First-principles data

At the SevenNet-l3i5 (machine-learned potential) level, BiInSb2Te6 in Imm2 (remark: without LO-TO splitting) shows a highest-frequency Γ mode without LO–TO splitting of 127 cm^-1.
According to DFT-r2SCAN, the magnesium zinc hafnium oxide Mg3Zn3HfO8 in C2/m (remark: without LO-TO splitting) has a highest-frequency Γ mode without LO–TO splitting of 676 cm^-1.
At the PET-OMAD-S (machine-learned potential) level, chalcopyrite magnesium silicon phosphide (constrained to the CdSiP2 lattice) (remark: without LO-TO splitting) shows a highest-frequency Γ mode without LO–TO splitting of 466 cm^-1.
At the DFT-PBEsol level, NaBaSF in P4/nmm (remark: without LO-TO splitting) shows a highest-frequency Γ mode without LO–TO splitting of 318 cm^-1.